We ran r2SCAN meta-GGA on Ba3SbBO3 (P63/mmc) and found that its rigidity modulus is 28 GPa and its Young's modulus is 71 GPa.

We ran r2SCAN meta-GGA on Gd(CN$_2$)Cl (P2$_1$/m, monoclinic) and found that its rigidity modulus is 41 GPa and its Young's modulus is 106 GPa.

We ran r²SCAN+rVV10 on Bi2Ta3S6 (P63/mcm) and found that its rigidity modulus is 28 GPa and its Young's modulus is 75 GPa.

When Ti6O2N (P-31m) is calculated with r2SCAN meta-GGA, the rigidity modulus is 102 GPa and the Young's modulus is 263 GPa.

When SiS (Cmc21) is calculated with r²SCAN+rVV10, the rigidity modulus is 22 GPa and the Young's modulus is 54 GPa.

When Li$_2$SrGeTe$_4$ (I$\bar{4}$2m, tetragonal) is calculated with r²SCAN+rVV10, the rigidity modulus is 15 GPa and the Young's modulus is 38 GPa.

When FeCo$_3$Ge (Cmcm, orthorhombic) is calculated with r2SCAN meta-GGA, the rigidity modulus is 97 GPa and the Young's modulus is 249 GPa.

When Ge2TeSe (P21/m) is calculated with r2SCAN meta-GGA, the rigidity modulus is 19 GPa and the Young's modulus is 44 GPa.

We ran r²SCAN+rVV10 on V8O (P-1) and found that its rigidity modulus is 69 GPa and its Young's modulus is 188 GPa.

We ran r²SCAN+rVV10 on ordered In$_{0.5}$Al$_{0.5}$O (Pna2$_1$, orthorhombic) and found that its rigidity modulus is 35 GPa and its Young's modulus is 89 GPa.

When CdIn$_4$As$_4$Se (R3m, rhombohedral) is calculated with r2SCAN meta-GGA, the rigidity modulus is 26 GPa and the Young's modulus is 67 GPa.

When Tl3TaS4 (I-43m) is calculated with r2SCAN meta-GGA, the rigidity modulus is 6 GPa and the Young's modulus is 17 GPa.

We ran r²SCAN+rVV10 on La10C4I15 (P-1) and found that its rigidity modulus is 14 GPa and its Young's modulus is 36 GPa.

When Nb$_3$Pd (Pm$\bar{3}$n, cubic) is calculated with r2SCAN meta-GGA, the rigidity modulus is 76 GPa and the Young's modulus is 202 GPa.

We ran r2SCAN meta-GGA on Hf$_3$Si$_2$ (P4/mbm, tetragonal) and found that its rigidity modulus is 105 GPa and its Young's modulus is 255 GPa.

When PbCu$_3$Mg$_3$Cd$_2$V$_6$O$_{24}$ (P1, triclinic) is calculated with r²SCAN+U, the rigidity modulus is 34 GPa and the Young's modulus is 92 GPa.